Sn at the Σ11 (332)[1-10] STGB in bcc Mo, Γ = 1/0.93 atoms/nm²
functional: DFT-PBEsol
remark: the same calculation in r2SCAN missed its lab check
E_seg at the most favorable segregation site, relative to a substitutional site in bulk Mo (negative if bound): -0.76 eV